Q: What does vdW-DF3-opt2 give for MgTaGe in No. 129 (remark: doubtful: it includes the strain energy of another functional's geometry)?
A: The E_form is -0.3 eV per atom.